rhombohedral BaHf$_4$S$_8$ [R$\bar{3}$m, #166], V$_{\mathrm{Hf}}$ (q = 0) center (site 2 of 2), 26-atom simulation cell; hybrid DFT (HSE06); mean density of states in a window of roughly ±0.4 eV centred on E$_F$: 0.311 states/eV per atom
cubic Ta$_3$Sn [Pm$\bar{3}$n, #223]; optB86b-vdW; mean density of states in a window of roughly ±0.4 eV centred on E$_F$: 1.000 states/eV per atom
tetragonal NbWMo$_2$Si$_8$ [I4/mmm, #139], V$_{\mathrm{Si}}$ (q = 0) center (next to 4 Mo, 5 Si and 1 W), 24-atom simulation cell; SCAN+rVV10; mean density of states in a window of roughly ±0.4 eV centred on E$_F$: 0.381 states/eV per atom
tetragonal Mn$_6$FePt [P4/mmm, #123], Cu$_{\mathrm{Mn}}$ center (next to 2 Fe, 8 Mn and 2 Pt), 1 of 24 replaced; DFT (r2SCAN); mean density of states in a window of roughly ±0.4 eV centred on E$_F$: 1.237 states/eV per atom; spin polarization near E$_F$: 17.22 %; total magnetization of the cell: 72.11 Bohr magnetons; maximum site-projected spin moment: 3.206 Bohr magnetons
trigonal La$_2$Pd$_3$NiGa$_2$ [P3m1, #156], Pd$_{\mathrm{i}}$ (q = 0) center, 32-atom simulation cell; DFT (r2SCAN) (remark: doubtful: a label or description may not fit the structure that was computed); mean density of states in a window of roughly ±0.4 eV centred on E$_F$: 0.572 states/eV per atom
orthorhombic HfVMo$_{14}$ [Cmmm, #65], v$_{\mathrm{Mo}}$ (q = 0) center (site 2 of 6), 32-atom simulation cell; DFT (PBEsol); mean density of states in a window of roughly ±0.4 eV centred on E$_F$: 0.678 states/eV per atom
CaPd3Au2 [P6/mmm], Pt substituting for Pd, 5.56% Pt; DFT (r2SCAN); mean density of states in a window of roughly ±0.4 eV centred on E$_F$: 0.515 states/eV per atom
rhombohedral Ti$_3$Nb$_2$Al$_2$C$_3$ [R3m, #160]; AM05; mean density of states in a window of roughly ±0.4 eV centred on E$_F$: 0.349 states/eV per atom
tetragonal BaFeRhP$_2$ [I$\bar{4}$m2, #119], Fe$_{\mathrm{Rh}}$ (q = 0) center, 25-atom simulation cell; vdW-DF-cx; mean density of states in a window of roughly ±0.4 eV centred on E$_F$: 0.495 states/eV per atom
cubic ZrAuCu$_4$ [F$\bar{4}$3m, #216]; LAK (remark: doubtful: the average over energy may be far from the value at the Fermi level itself, and can even change the other way); mean density of states in a window of roughly ±0.4 eV centred on E$_F$: 0.426 states/eV per atom
TaNb7 [I4/mmm], neutral N interstitial, 32-atom cell; GAM; mean density of states in a window of roughly ±0.4 eV centred on E$_F$: 1.263 states/eV per atom
B11 TiAu [P4/nmm], Sc substituting for Au, 1 in 16; DFT (PBEsol); mean density of states in a window of roughly ±0.4 eV centred on E$_F$: 0.733 states/eV per atom